{"formula": "Si", "case": "substitutional Pt impurity (PtSi), charge -1, spin 1/2, about C1 symmetry, nucleus: Si with 1 Pt at 2.34 Å and 3 Si at 2.34 to 2.38 Å, 2.34 Å from the atom with the most spin", "xc": "PBEsol on HSE06 geometries", "remark": "not the lowest state that a search found; the ground state is unsure; rough, as it's sensitive to the k-mesh; the isotropic part lacks core polarization", "isotropic hyperfine interaction with the ²⁹Si nucleus [MHz]": -52.9, "anisotropic ²⁹Si hyperfine constant b (A∥ = a + 2b) [MHz]": -13.0}